| Crystal | Space group | Method | V/N [Å³/atom] |
|---|---|---|---|
| cubic Ti₁₃Pt₁₉N₆ | Pm3̄m | DFT (PBEsol) | 13.3 |
| Rb3Bi7O9Te3 | P63 | r2SCAN meta-GGA | 29.5 |
| tetragonal TaPt₁₀Cu₄ | I4/m | r2SCAN meta-GGA | 14.5 |
| orthorhombic Ac₂BiO₂ | Cmce | r2SCAN meta-GGA | 26.3 |